First-principles data

Task: estimate the GGA-PBEsol result for Ba incorporated on the Ca sublattice (Ba_Ca) in CaMgSc4O8 [R3m, no. 160] (substituted fraction x = 1/4).
Answer: substitution energy 3.07 eV

Q: What does GGA-PBEsol give for Al incorporated on the Ga sublattice (Al_Ga) in AgCd2GaSe4 [Pm, no. 6] (substituted fraction x = 1/4)?
A: The substitution energy is -0.62 eV.

Task: estimate the optB88-vdW result for Bi substituting for Sn in Mg4HfSnO8 [F-43m] (1 in 4) (remark: doubtful: it includes the strain energy of another functional's geometry).
Answer: substitution energy 2.41 eV

Q: What does MACE-MPA-0 (machine-learned potential) give for Zn incorporated on the Cr sublattice (Zn_Cr) in Na3CrH6 [R-3, no. 148] (substituted fraction x = 1/7)?
A: The substitution energy is 1.71 eV.

Q: What does r²SCAN give for Cu substituting for Rh in Ru5Rh2Al7 [P2/m] (1 in 4)?
A: The substitution energy is 1.16 eV.

Q: What does r²SCAN give for Cd incorporated on the Ca sublattice (Cd_Ca) in Ca2MgPd3Sb4 [P-4m2, no. 115] (substituted fraction x = 1/8)?
A: The substitution energy is 3.03 eV.

Q: What does GGA-PBEsol give for Sn incorporated on the Al sublattice (Sn_Al) in hexagonal CsAlF4 [P-62m, no. 189] (substituted fraction x = 1/6) (remark: doubtful: two programs disagree under PBEsol)?
A: The substitution energy is 6.26 eV.

Task: estimate the r²SCAN result for C incorporated on the O sublattice (C_O) in spinel Mg2GeO4 (substituted fraction x = 1/32).
Answer: substitution energy 7.91 eV

Q: What does SevenNet-0 (machine-learned potential) give for Ge substituting for O in CuO [P42/mmc] (1 in 16)?
A: The substitution energy is 2.43 eV.

Task: estimate the GGA-PBEsol result for Se incorporated on the Te sublattice (Se_Te) (next to 2 Hg and 2 Mg) in MgHg2Te3 [Cm, no. 8] (substituted fraction x = 1/18).
Answer: substitution energy -0.39 eV

Task: estimate the GGA-PBEsol result for Bi incorporated on the Se sublattice (Bi_Se) in MgTl2SiSe4 [I-42m, no. 121] (substituted fraction x = 1/16) (remark: doubtful).
Answer: substitution energy 2.25 eV

Q: What does GGA-PBEsol give for Nb incorporated on the Sc sublattice (Nb_Sc) (site 1 of 3) in Sc7P3 [P6_3mc, no. 186] (substituted fraction x = 1/28)?
A: The substitution energy is 0.18 eV.